Relaxed structures from a DFT study of interstitial O near the interface of HfO2/SiO2 on Si0.75Ge0.25(001) strained to Si

They can include metastable forms and reference structures, such as a clean host or a free molecule. Learned potentials proposed many of the starting structures, and made any amorphous part.

A periodic cell (Ge22H4Hf33O131Si100, charge +1, net moment 1 μB), relaxed in HSE06:
290
Lattice="10.8885 0 0 0 10.8885 0 1.0626 -0.3853 38.1647" pbc="T T T"
O 2.857 2.759 0.131
Si 4.059 3.857 0.223
O 8.332 8.132 0.18
Si 9.492 9.268 0.199
Si 1.608 1.743 0.331
Si 2.018 7.059 0.28
Si 4.091 9.39 0.269
Si 7.222 6.978 0.403
Si 7.511 1.796 0.484
Si 9.152 3.559 0.484
Si 0.269 8.138 1.496
Ge 2.846 0.05 1.551
Si 8.53 0.05 1.637
Si 5.695 2.775 1.614
Si 3.084 5.507 1.637
Ge 5.602 8.182 1.64
Ge 8.323 5.378 1.741
Ge 0.073 2.751 1.777
Si 4.315 1.372 2.926
Si 9.837 6.783 2.937
Ge 1.573 4.212 2.981
Si 1.534 9.516 2.966
Ge 7.036 9.615 2.961
Si 6.93 4.086 3.135
Si 4.348 6.801 3.106
Si 9.776 1.286 3.177
Ge 8.43 8.152 4.335
Si 5.627 0.042 4.377
Ge 2.95 2.733 4.353
Si 8.358 2.71 4.427
Si 0.211 5.5 4.435
Si 2.926 8.197 4.366
Si 5.668 5.47 4.51
Si 0.276 10.836 4.465
Si 6.988 1.366 5.745
Si 1.582 6.847 5.738
Si 1.606 1.36 5.787
Si 4.277 4.101 5.769
Si 9.749 4.088 5.769
Si 7.072 6.824 5.801
Si 4.3 9.545 5.756
Si 9.759 9.512 5.758
Ge 8.369 -0.005 7.129
Si 0.228 2.722 7.141
Ge 5.625 2.716 7.149
Si 5.693 8.194 7.134
Si 2.981 0.04 7.158
Ge 2.924 5.475 7.153
Si 8.427 5.465 7.164
Ge 11.082 8.139 7.165
Si 9.752 1.365 8.5
Si 1.56 4.088 8.523
Ge 7.018 4.117 8.534
Si 4.369 6.812 8.495
Si 7.02 9.53 8.548
Ge 1.582 9.562 8.523
Si 4.304 1.364 8.581
Si 9.735 6.792 8.588
Si 5.706 0.024 9.927
Si 11.034 -0.008 9.898
Ge 8.375 2.682 9.944
Si 2.959 2.788 9.893
Si 11.118 5.43 9.916
Si 5.652 5.473 9.942
Ge 3.031 8.178 9.896
Si 8.365 8.177 9.931
Si 1.553 1.384 11.1
Si 1.657 6.777 11.219
Si 4.333 4.105 11.341
Si 9.712 4.117 11.255
Si 6.986 6.844 11.287
Si 9.695 9.529 11.336
Si 4.388 9.561 11.277
Si 7.018 1.321 11.397
Ge 2.954 0.105 12.497
Ge 11.048 2.638 12.517
Si 11.208 8.155 12.518
Si 3.008 5.53 12.682
Ge 8.349 5.48 12.675
Si 8.323 -0.059 12.823
Si 5.68 2.727 12.751
Ge 5.673 8.197 12.771
Ge 1.596 4.035 13.821
Si 1.629 9.576 13.829
Si 9.964 6.764 13.892
Si 9.751 1.317 14.041
Si 4.269 1.354 14.052
Si 6.993 4.112 14.137
Si 4.225 6.916 14.198
Ge 6.921 9.585 14.402
O 9.384 7.857 14.971
Si 2.625 2.495 15.215
Si 10.973 5.145 15.187
Si 0.519 0.165 15.254
Si 8.702 2.966 15.311
Si 5.855 5.764 15.445
Si 3.196 8.769 15.358
Si 4.95 10.464 15.408
O 1.562 1.349 15.673
O 9.823 4.089 15.741
O 7.118 6.73 15.812
Si 8.061 8.042 15.875
H 0.79 5.794 16.308
O 8.154 2.21 16.645
O 2.991 3.324 16.553
O 11.136 10.265 16.658
H 5.211 0.004 16.81
O 2.38 8.641 16.802
O 5.154 5.419 16.868
O 8.593 8.168 17.404
Si 1.194 9.385 17.659
O 6.432 3.515 18.047
Si 2.538 3.418 18.107
Si 7.841 2.72 18.154
O 1.027 4.044 18.227
O 9.977 5.974 18.153
Si 5.302 4.646 18.277
O 11.095 8.318 18.358
Si 9.679 7.542 18.451
O 9.187 3.521 18.606
O 2.611 1.938 18.716
O 3.795 4.242 18.748
Si 10.453 4.549 18.801
O 1.907 10.296 18.786
O 7.483 1.492 19.113
O 5.941 5.555 19.451
Si 2.017 0.778 19.655
O 8.993 7.713 19.918
O 11.405 1.278 20.033
O 6.662 10.071 20.146
Si 7.517 0.549 20.418
O 10.659 4.766 20.373
O 9.105 0.254 20.643
O 2.895 0.591 20.987
Si 6.365 5.189 20.977
Si 10.374 1.037 21.228
O 7.804 4.537 21.26
Si 9.171 7.989 21.496
Hf 5.983 8.792 21.473
O 5.248 4.173 21.595
O 6.366 6.659 21.676
O 7.031 1.226 21.789
O 3.212 5.768 21.836
O 10.313 8.975 21.855
Hf 9.689 4.467 22.007
O 4.14 8.224 22.041
O 10.016 2.421 22.066
O 2.826 3.153 22.313
O 9.311 6.576 22.327
O 1.539 7.732 22.312
O 7.813 8.555 22.28
Si 3.855 4.378 22.353
O 11.066 0.301 22.495
Si 2.993 7.2 22.539
O 5.398 10.254 22.742
Hf 3.108 1.048 22.904
O 11.255 4.802 23.319
Hf 0.699 9.255 23.323
O 2.598 9.977 23.44
Hf 7.536 6.626 23.532
Hf 6.556 0.845 23.684
O 4.855 1.921 23.733
O 1.582 1.828 23.893
O 3.812 4.598 24.009
O 6.437 4.991 24
Hf 10.425 1.551 24.12
O 8.827 4.848 24.133
O 8.389 1.969 24.17
O 3.319 7.216 24.211
O 5.844 7.595 24.236
Hf 1.823 3.835 24.35
Hf 4.424 9.201 24.307
O 11.443 7.834 24.834
Hf 10.397 6.039 24.891
O 10.636 10.619 24.902
O 8.701 7.436 24.971
O 6.207 10.148 25.056
Hf 7.473 3.595 25.189
Hf 5.008 5.903 25.167
O 3.7 0.312 25.26
O 10.988 3.058 25.429
O 1.347 5.484 25.621
O 6.546 1.67 25.685
Hf 4.507 2.174 25.871
O 2.693 3.01 26.065
O 5.556 3.995 26.11
Hf 2.13 7.311 26.182
O 3.687 8.763 26.202
O 6.677 6.254 26.498
O 3.723 6.015 26.68
O 8.598 9.761 26.689
O 9.773 5.991 26.776
Hf 6.816 -0.255 26.915
O 1.445 0.767 27.035
Hf 8.281 7.571 26.961
O 1.262 9.114 27.047
Hf 10.514 10.424 26.958
O 7.963 3.74 27.083
Hf 3.006 10.461 27.091
O 9.916 1.45 27.211
Hf 0.921 2.704 27.328
O 4.672 0.903 27.526
O 6.494 8.814 27.728
Hf 6.49 4.907 28.067
O 1.915 6.888 28.239
O 9.954 7.922 28.199
O 7.244 1.128 28.344
O 10.368 3.901 28.371
Hf 8.856 2.487 28.546
O 2.223 3.775 28.493
O 4.887 3.677 28.653
Hf 3.359 5.46 28.663
O 8.008 6.157 28.716
Hf 9.942 5.846 28.909
O 5.198 6.391 29.012
O 10.605 10.319 29.037
Hf 0.813 8.499 29.144
O 2.754 9.697 29.05
Hf 5.578 1.871 29.36
O 0.906 1.856 29.535
O 7.279 3.449 29.578
Hf 5.758 8.323 29.556
O 5.388 10.465 29.812
O 3.718 1.492 30.075
O 11.047 6.923 30.286
O 9.246 1.853 30.438
Hf 2.345 2.955 30.368
O 2.877 5.095 30.549
O 7.37 8.202 30.543
Hf 10.877 0.472 30.748
Hf 3.598 10.35 30.69
O 9.528 4.626 30.927
O 4.406 8.466 31.069
O 0.885 9.344 31.053
O 5.846 2.471 31.413
Hf 7.914 3.219 31.56
O 1.935 0.827 31.775
O 1.055 3.668 31.834
Si 10.574 4.474 32.134
Si 7.703 8.396 32.106
O 3.502 3.373 32.231
O 7.067 4.904 32.255
Hf 11.148 7.843 32.295
O 9.87 0.083 32.449
O 2.388 7.197 32.43
O 9.16 7.836 32.378
O 7.453 9.94 32.489
Hf 2.504 5.17 32.616
Si 4.82 2.581 32.674
O 7.806 1.696 32.818
O 11.229 5.791 32.785
O 6.499 7.575 32.924
O 3.211 9.824 32.873
Si 8.402 0.232 33.089
O 4.241 1.108 33.063
O 4.727 5.935 33.116
Hf 4.051 7.936 33.118
Si 2.736 0.455 33.157
O 9.773 3.562 33.25
Si 6.373 5.926 33.254
O 5.424 3.294 34.014
O 11.194 8.689 34.1
O 1.918 0.765 34.48
O 2.429 5.18 34.586
O 8.26 0.042 34.716
O 7.186 5.83 34.671
Si 9.982 3.41 34.898
O 3.419 7.595 34.989
O 11.507 2.865 35.257
O 9.269 7.44 35.427
O 3.486 2.514 35.518
O 8.803 2.475 35.452
Si 5.11 2.77 35.531
O 9.627 4.881 35.453
Si 10.765 8.112 35.525
Si 1.954 1.939 35.596
Si 8.489 6.038 35.619
Si 2.444 6.433 35.594
Si 7.805 1.217 35.715
O 6.196 1.55 35.681
O 11.834 6.967 35.917
O 5.443 3.761 36.792
O 10.811 9.192 36.779
O 1.868 1.246 37.064
O 2.86 5.854 37.068
O 7.872 5.976 37.127
O 8.11 0.75 37.228
H 5.806 9.58 37.232
H 10.729 3.627 37.347
O 4.039 7.908 37.983

A periodic cell (Ge22H4Hf33O131Si100, charge -2), relaxed in HSE06:
290
Lattice="10.8885 0 0 0 10.8885 0 1.0626 -0.3853 38.1647" pbc="T T T"
O 2.828 2.778 0.064
O 8.298 8.15 0.107
Si 4.031 3.873 0.236
Si 9.461 9.283 0.209
Si 1.589 1.758 0.345
Si 1.984 7.082 0.307
Si 4.045 9.405 0.272
Si 7.192 7.002 0.41
Si 7.482 1.817 0.51
Si 9.115 3.581 0.494
Ge 2.816 0.07 1.547
Si 0.227 8.158 1.502
Si 8.499 0.064 1.634
Si 5.656 2.792 1.616
Si 3.055 5.526 1.636
Ge 5.566 8.203 1.621
Ge 8.288 5.409 1.735
Ge 0.05 2.775 1.761
Si 4.275 1.397 2.938
Ge 1.536 4.238 2.989
Si 9.791 6.814 2.956
Si 1.498 9.542 2.969
Ge 6.996 9.639 2.96
Si 6.894 4.114 3.131
Si 4.318 6.825 3.104
Si 9.747 1.309 3.166
Ge 2.909 2.762 4.345
Ge 8.38 8.187 4.33
Si 5.592 0.067 4.364
Si 8.324 2.731 4.41
Si 0.181 5.535 4.423
Si 2.891 8.221 4.356
Si 0.237 -0.023 4.461
Si 5.63 5.496 4.506
Si 6.95 1.395 5.738
Si 1.543 6.883 5.739
Si 4.26 9.576 5.747
Si 1.562 1.396 5.784
Si 4.234 4.131 5.77
Si 9.71 4.12 5.751
Si 7.017 6.865 5.801
Si 9.715 9.544 5.758
Ge 8.33 0.031 7.116
Si 2.94 0.072 7.135
Ge 5.586 2.746 7.131
Si 11.075 2.767 7.132
Ge 2.881 5.509 7.141
Si 8.384 5.502 7.127
Si 5.631 8.227 7.139
Ge 11.044 8.176 7.153
Si 9.704 1.418 8.489
Si 1.52 4.132 8.529
Ge 6.968 4.178 8.503
Si 4.288 6.857 8.514
Ge 1.54 9.61 8.514
Si 6.976 9.566 8.538
Si 4.255 1.395 8.563
Si 9.695 6.809 8.563
Si 5.655 0.064 9.905
Si 11.002 0.054 9.865
Si 2.92 2.82 9.883
Ge 8.331 2.763 9.899
Si 5.594 5.509 9.913
Si 11.067 5.47 9.924
Ge 2.935 8.214 9.919
Si 8.324 8.185 9.89
Si 1.498 1.447 11.112
Si 6.971 1.416 11.326
Si 9.693 4.127 11.267
Si 4.275 4.157 11.334
Si 1.537 6.836 11.284
Si 6.933 6.867 11.26
Si 4.356 9.575 11.262
Si 9.64 9.584 11.253
Ge 2.937 0.15 12.444
Ge 11.043 2.702 12.585
Ge 8.325 5.522 12.642
Si 11.062 8.251 12.583
Si 8.207 -0.059 12.651
Si 5.648 2.795 12.739
Si 2.902 5.528 12.679
Ge 5.688 8.262 12.752
Si 1.634 9.615 13.802
Si 9.68 1.2 13.919
Si 4.231 1.392 14.02
Ge 1.405 4.247 13.976
Si 9.749 6.913 13.977
Si 4.196 6.912 14.11
Si 7.027 4.148 14.153
Ge 7.129 9.484 14.374
Si 2.557 2.573 15.133
Si 0.512 0.189 15.21
Si 8.688 2.8 15.241
Si 5.047 10.444 15.247
Si 3.258 8.796 15.259
Si 10.463 5.209 15.408
Si 5.811 5.81 15.408
O 1.513 1.407 15.633
O 10.077 3.587 15.589
O 6.813 7.023 15.869
Si 8.444 7.124 15.894
O 8.919 5.582 16.175
H 0.552 5.714 16.398
O 3.073 3.252 16.54
O 8.114 2.146 16.642
H 5.207 -0.031 16.678
O 11.198 10.284 16.656
O 5.178 5.327 16.845
O 2.47 8.673 16.75
O 8.893 7.928 17.274
Si 1.292 9.4 17.599
Si 7.924 2.702 18.13
Si 2.648 3.358 18.073
O 6.517 3.499 18.174
O 1.142 3.952 18.272
Si 5.361 4.617 18.255
O 11.251 8.344 18.407
O 10.252 5.955 18.524
Si 9.875 7.511 18.477
O 9.287 3.488 18.582
O 2.736 1.904 18.757
O 3.874 4.19 18.768
O 2 10.28 18.78
Si 10.595 4.429 18.867
O 7.631 1.485 19.152
O 5.954 5.565 19.454
Si 2.096 0.746 19.634
O 9.084 7.82 19.906
O 0.595 1.251 20.056
O 6.735 10.064 20.17
Si 7.61 0.533 20.426
O 10.788 4.451 20.475
O 9.183 0.192 20.722
O 2.952 0.549 21.001
Si 6.385 5.153 20.951
Si 10.466 0.988 21.248
O 7.825 4.505 21.278
Hf 6.027 8.752 21.427
Si 9.204 7.967 21.491
O 5.275 4.138 21.604
O 6.378 6.611 21.691
O 7.101 1.205 21.807
O 3.239 5.743 21.855
Hf 9.708 4.395 22.017
O 10.293 8.948 22.008
O 10.053 2.336 22.138
O 4.19 8.198 22.095
O 2.838 3.132 22.331
O 9.337 6.522 22.286
O 1.58 7.718 22.33
O 7.823 8.493 22.275
Si 3.881 4.346 22.352
O 11.209 0.271 22.508
Si 3.03 7.173 22.556
O 5.483 10.192 22.741
Hf 3.11 1.023 22.888
O 11.274 4.775 23.352
Hf 0.755 9.232 23.364
Hf 7.567 6.572 23.506
O 2.668 9.949 23.472
Hf 6.59 0.812 23.67
O 4.874 1.864 23.724
O 1.622 1.813 23.943
O 3.847 4.557 24.018
O 6.465 4.944 24.018
Hf 10.468 1.522 24.129
O 8.426 1.938 24.21
O 8.852 4.821 24.164
O 3.35 7.173 24.232
O 5.885 7.541 24.265
Hf 4.484 9.154 24.296
Hf 1.853 3.815 24.363
Hf 10.427 6.011 24.902
O 11.482 7.803 24.867
O 10.67 10.587 24.918
O 8.725 7.4 24.965
O 6.24 10.117 25.065
Hf 7.506 3.561 25.205
Hf 5.041 5.864 25.176
O 3.733 0.291 25.303
O 11.01 3.032 25.45
O 1.374 5.457 25.649
O 6.563 1.641 25.69
Hf 4.528 2.142 25.864
O 2.722 2.993 26.09
O 5.589 3.965 26.136
Hf 2.17 7.285 26.198
O 3.719 8.737 26.208
O 6.702 6.233 26.52
O 3.758 5.983 26.697
O 8.624 9.737 26.695
O 9.791 5.97 26.787
Hf 6.846 -0.266 26.915
Hf 8.307 7.544 26.953
Hf 10.543 10.397 26.972
O 1.472 0.741 27.051
O 7.992 3.719 27.102
O 1.296 9.094 27.064
Hf 3.039 10.436 27.099
O 9.94 1.421 27.23
Hf 0.95 2.68 27.338
O 4.701 0.897 27.547
O 6.505 8.811 27.735
Hf 6.516 4.888 28.081
O 9.985 7.907 28.196
O 1.956 6.875 28.256
O 7.27 1.112 28.355
O 10.395 3.884 28.378
O 2.241 3.761 28.508
Hf 8.884 2.468 28.56
O 4.907 3.678 28.681
Hf 3.393 5.436 28.681
O 8.033 6.143 28.728
Hf 9.964 5.827 28.918
O 5.224 6.383 29.029
O 2.783 9.682 29.072
O 10.627 10.299 29.05
Hf 0.84 8.479 29.157
Hf 5.597 1.856 29.37
O 0.922 1.838 29.541
O 7.302 3.429 29.587
Hf 5.769 8.318 29.561
O 5.415 10.47 29.836
O 3.732 1.485 30.076
O 11.071 6.903 30.286
O 9.272 1.842 30.45
Hf 2.356 2.942 30.382
O 7.384 8.197 30.538
O 2.893 5.079 30.56
Hf 3.622 10.349 30.709
Hf 10.895 0.454 30.763
O 9.543 4.621 30.917
O 4.424 8.463 31.075
O 0.892 9.327 31.064
O 5.85 2.472 31.416
Hf 7.927 3.211 31.574
O 1.946 0.813 31.774
O 1.057 3.654 31.837
Si 10.578 4.464 32.135
Si 7.715 8.377 32.106
O 3.501 3.354 32.24
O 7.069 4.899 32.24
Hf 11.16 7.832 32.318
O 2.396 7.184 32.428
O 9.17 7.808 32.359
O 9.877 0.072 32.455
O 7.47 9.918 32.494
Hf 2.51 5.157 32.636
Si 4.827 2.571 32.683
O 7.804 1.67 32.795
O 11.238 5.777 32.786
O 6.505 7.561 32.914
O 3.213 9.811 32.876
O 4.252 1.085 33.038
Si 8.408 0.218 33.102
O 4.73 5.924 33.108
Hf 4.055 7.922 33.135
Si 2.742 0.445 33.166
O 9.755 3.558 33.233
Si 6.377 5.911 33.254
O 5.427 3.289 34.012
O 11.177 8.703 34.092
O 1.913 0.759 34.471
O 2.441 5.184 34.59
O 8.25 0.042 34.72
O 7.186 5.818 34.66
Si 9.971 3.408 34.9
O 3.415 7.588 34.98
O 11.5 2.86 35.216
O 8.777 2.476 35.411
O 9.621 4.888 35.423
O 9.257 7.442 35.387
O 3.475 2.514 35.469
Si 5.099 2.773 35.545
Si 10.746 8.125 35.53
Si 1.946 1.936 35.6
Si 8.482 6.042 35.628
Si 2.434 6.433 35.614
Si 7.789 1.218 35.729
O 6.179 1.542 35.659
O 11.815 6.963 35.864
O 5.432 3.772 36.781
O 10.805 9.198 36.766
O 1.855 1.246 37.05
O 2.828 5.868 37.078
O 7.858 5.983 37.114
O 8.101 0.77 37.228
H 5.749 9.589 37.22
H 10.651 3.609 37.324
O 3.989 7.929 37.955

A periodic cell (Ge22H4Hf33O131Si100, charge -1, net moment 1 μB), relaxed in HSE06:
290
Lattice="10.8885 0 0 0 10.8885 0 1.0626 -0.3853 38.1647" pbc="T T T"
O 2.818 2.777 0.088
O 8.283 8.153 0.13
Si 4.026 3.867 0.237
Si 9.454 9.278 0.209
Si 1.578 1.754 0.344
Si 1.972 7.074 0.304
Si 4.032 9.403 0.275
Si 7.182 6.997 0.407
Si 7.474 1.812 0.507
Si 9.105 3.577 0.497
Si 0.215 8.148 1.505
Ge 2.802 0.066 1.552
Si 8.49 0.061 1.637
Si 5.648 2.784 1.619
Si 3.046 5.521 1.635
Ge 5.552 8.194 1.619
Ge 8.275 5.402 1.737
Ge 10.925 2.766 1.762
Si 4.263 1.389 2.941
Ge 1.526 4.231 2.984
Si 9.777 6.804 2.961
Si 1.483 9.537 2.971
Ge 6.981 9.632 2.954
Si 6.88 4.109 3.134
Si 4.303 6.822 3.107
Si 9.733 1.307 3.173
Ge 2.893 2.754 4.343
Ge 8.359 8.178 4.327
Si 5.579 0.056 4.364
Si 8.31 2.731 4.416
Si 0.171 5.522 4.423
Si 2.875 8.216 4.361
Si 0.222 -0.03 4.466
Si 5.613 5.49 4.507
Si 6.935 1.387 5.736
Si 1.526 6.873 5.741
Si 1.549 1.391 5.789
Si 4.217 4.123 5.768
Si 9.702 4.114 5.76
Si 6.998 6.857 5.806
Si 9.691 9.536 5.752
Si 4.246 9.569 5.753
Ge 8.313 0.024 7.115
Si 2.927 0.066 7.142
Ge 5.566 2.733 7.124
Si 11.056 2.75 7.144
Ge 2.864 5.498 7.142
Si 8.379 5.506 7.13
Si 5.609 8.216 7.149
Ge 11.014 8.164 7.144
Si 9.696 1.384 8.506
Si 1.493 4.132 8.53
Ge 6.975 4.149 8.479
Si 4.266 6.84 8.525
Ge 1.508 9.598 8.496
Si 6.955 9.566 8.537
Si 4.239 1.395 8.57
Si 9.667 6.826 8.583
Si 10.995 0.016 9.892
Si 5.637 0.052 9.911
Ge 8.316 2.734 9.899
Si 2.888 2.816 9.881
Si 5.618 5.488 9.882
Si 11.034 5.467 9.926
Ge 2.87 8.193 9.907
Si 8.31 8.228 9.918
Si 1.477 1.433 11.121
Si 6.941 6.856 11.239
Si 4.28 9.573 11.222
Si 6.966 1.382 11.342
Si 4.298 4.139 11.282
Si 9.671 4.111 11.261
Si 1.467 6.843 11.309
Si 9.636 9.583 11.342
Ge 2.89 0.122 12.467
Ge 10.958 2.633 12.584
Ge 8.296 5.491 12.629
Si 2.965 5.575 12.584
Si 5.624 2.756 12.711
Ge 5.566 8.181 12.661
Si 10.996 8.205 12.71
Si 8.348 0.106 12.758
Ge 1.651 4.046 13.735
Si 1.515 9.684 13.854
Si 4.264 1.325 14.017
Si 6.899 4.191 14.084
Si 9.706 6.758 14.102
Si 4.094 6.95 14.14
Ge 6.921 9.581 14.101
Si 9.542 1.532 14.206
Si 11.116 5.191 15.138
Si 2.637 2.498 15.184
Si 11.287 0.295 15.262
Si 3.144 8.831 15.284
Si 5.014 10.394 15.316
Si 5.721 5.833 15.378
Si 8.623 3.566 15.566
O 1.524 1.419 15.677
O 10.245 3.908 15.706
O 6.76 7.09 15.689
Si 8.319 6.71 16.009
H 0.952 5.896 16.229
O 8.244 5.119 16.357
O 3.09 3.272 16.546
H 5.299 -0.071 16.717
O 8.147 2.494 16.722
O 11.126 10.343 16.688
O 2.382 8.696 16.769
O 5.231 5.337 16.865
O 8.79 7.607 17.295
Si 1.202 9.431 17.624
Si 2.688 3.321 18.102
Si 7.922 2.783 18.276
O 1.167 3.852 18.314
Si 5.363 4.683 18.316
O 10.366 5.863 18.346
O 6.505 3.553 18.412
O 11.133 8.353 18.358
Si 9.862 7.38 18.478
O 2.818 1.846 18.733
O 9.319 3.462 18.809
O 3.87 4.216 18.775
O 1.929 10.272 18.811
Si 10.659 4.397 18.932
O 7.607 1.438 19.105
O 5.901 5.691 19.487
Si 2.12 0.742 19.656
O 9.102 7.631 19.916
O 0.645 1.316 20.071
O 6.773 10.031 20.151
Si 7.633 0.51 20.406
O 10.872 4.611 20.515
O 9.223 0.217 20.646
O 2.976 0.53 21.011
Si 6.397 5.203 20.956
Si 10.478 1.018 21.228
O 7.853 4.567 21.238
Hf 6.053 8.76 21.45
Si 9.244 7.938 21.489
O 5.309 4.159 21.596
O 6.399 6.64 21.728
O 7.143 1.175 21.794
O 3.268 5.743 21.852
O 10.36 8.943 21.883
Hf 9.727 4.42 22.021
O 10.061 2.368 22.105
O 4.207 8.205 22.089
O 2.883 3.125 22.32
O 1.601 7.709 22.323
O 7.876 8.506 22.262
Si 3.913 4.348 22.352
O 9.384 6.538 22.353
O 11.173 0.276 22.497
Si 3.053 7.173 22.553
O 5.488 10.21 22.739
Hf 3.149 1.023 22.907
Hf 0.758 9.231 23.328
O 11.289 4.767 23.354
Hf 7.587 6.59 23.533
O 2.661 9.948 23.461
Hf 6.618 0.819 23.672
O 4.912 1.883 23.722
O 1.634 1.815 23.914
O 3.868 4.561 24.016
O 6.484 4.959 24.019
Hf 10.479 1.527 24.119
O 8.441 1.951 24.193
O 8.868 4.824 24.16
O 3.371 7.178 24.227
O 5.902 7.562 24.271
Hf 4.491 9.164 24.295
Hf 1.872 3.817 24.361
O 11.495 7.812 24.843
Hf 10.443 6.021 24.897
O 10.675 10.593 24.903
O 8.743 7.417 24.98
O 6.254 10.131 25.059
Hf 7.52 3.569 25.207
Hf 5.055 5.874 25.178
O 3.744 0.303 25.269
O 11.032 3.028 25.443
O 1.391 5.464 25.638
O 6.589 1.647 25.691
Hf 4.551 2.151 25.863
O 2.74 2.991 26.08
O 5.601 3.972 26.131
Hf 2.18 7.294 26.19
O 3.73 8.749 26.199
O 6.718 6.235 26.517
O 3.77 5.994 26.693
O 8.635 9.743 26.697
O 9.812 5.975 26.784
Hf 6.857 -0.263 26.917
O 1.482 0.746 27.037
Hf 8.32 7.552 26.965
Hf 10.554 10.404 26.961
O 8.004 3.725 27.102
O 1.305 9.097 27.053
Hf 3.048 10.445 27.088
O 9.95 1.427 27.224
Hf 0.96 2.683 27.336
O 4.712 0.893 27.531
O 6.518 8.812 27.734
Hf 6.529 4.893 28.083
O 1.964 6.88 28.247
O 9.995 7.91 28.2
O 7.279 1.116 28.355
O 10.407 3.885 28.377
O 2.255 3.763 28.501
Hf 8.895 2.47 28.558
O 4.919 3.677 28.674
Hf 3.401 5.442 28.676
O 8.048 6.144 28.728
Hf 9.98 5.83 28.916
O 5.235 6.384 29.026
O 10.641 10.304 29.041
O 2.794 9.691 29.056
Hf 0.851 8.484 29.151
Hf 5.608 1.859 29.371
O 0.934 1.841 29.534
O 7.312 3.431 29.587
Hf 5.776 8.322 29.56
O 5.42 10.472 29.831
O 3.741 1.489 30.072
O 11.084 6.908 30.285
O 9.283 1.844 30.448
Hf 2.366 2.947 30.377
O 7.39 8.201 30.537
O 2.899 5.085 30.555
Hf 3.625 10.351 30.701
Hf 10.904 0.457 30.756
O 9.552 4.623 30.919
O 4.427 8.466 31.072
O 0.909 9.332 31.058
O 5.862 2.471 31.417
Hf 7.938 3.213 31.573
O 1.956 0.819 31.771
O 1.069 3.658 31.837
Si 10.589 4.468 32.135
Si 7.723 8.38 32.104
O 3.514 3.361 32.233
O 7.076 4.898 32.243
Hf 11.168 7.836 32.311
O 2.403 7.189 32.429
O 9.178 7.812 32.359
O 9.888 0.069 32.45
O 7.478 9.921 32.495
Hf 2.521 5.162 32.63
Si 4.835 2.574 32.681
O 7.819 1.675 32.799
O 11.247 5.783 32.785
O 6.513 7.563 32.912
O 3.221 9.816 32.875
O 4.257 1.094 33.046
Si 8.42 0.219 33.098
O 4.736 5.928 33.107
Hf 4.062 7.928 33.131
Si 2.749 0.449 33.162
O 9.768 3.561 33.236
Si 6.383 5.914 33.251
O 5.43 3.293 34.016
O 11.184 8.7 34.095
O 1.917 0.763 34.469
O 2.444 5.183 34.588
O 8.263 0.043 34.719
O 7.188 5.82 34.661
Si 9.977 3.41 34.899
O 3.422 7.587 34.982
O 11.504 2.863 35.228
O 8.787 2.477 35.422
O 9.625 4.887 35.431
O 9.261 7.441 35.398
O 3.48 2.51 35.484
Si 5.104 2.77 35.542
Si 10.752 8.121 35.529
Si 1.949 1.936 35.599
Si 8.484 6.041 35.626
Si 2.44 6.433 35.608
Si 7.797 1.218 35.723
O 6.187 1.543 35.66
O 11.823 6.966 35.876
O 5.432 3.762 36.79
O 10.801 9.192 36.774
O 1.853 1.243 37.051
O 2.831 5.862 37.077
O 7.858 5.979 37.115
O 8.099 0.767 37.228
H 5.738 9.592 37.229
H 10.651 3.614 37.334
O 3.97 7.932 37.968
